DFT results

Within PBEsol on HSE06 geometries, Nb on Zr's site next to a vacancy of O in monoclinic ZrO2 in P21/c (charge -1, spin 1, on the O site with 4 Zr at a mean 2.21 Å, about C1 symmetry, nucleus: Zr with 6 O at 2.08 to 2.20 Å, 3.31 Å from the atom with the most spin) (remark: not checked against measurements) is found to have a ⁹¹Zr quadrupole coupling constant C_Q of -39.8 MHz.